Computed values

According to DFT-PBE, Mg3PAs (space group No. 67) has a ΔEf of -0.45 eV per atom. According to MACE-MPA-0 (machine-learned potential), the (11-20) surface of ThPb (space group R-3m) (5.2 Å film) has a surface energy σ of 0.86 J m⁻². At the MACE-MPA-0 (machine-learned potential) level, Sc3AlN4 (space group No. 215) shows a volume per atom of 13.7 Å3/atom. At the MACE-MPA-0 (machine-learned potential) level, a neutral V_Ge center in rhombohedral GeSe (Ge-rich limit, 32-atom supercell) shows a defect formation energy of 0.02 eV.